Computed values

Al5As3In3Sb5 [R3m, No. 160] / r2SCAN0+SOC / calculated energy band gap 1.02 eV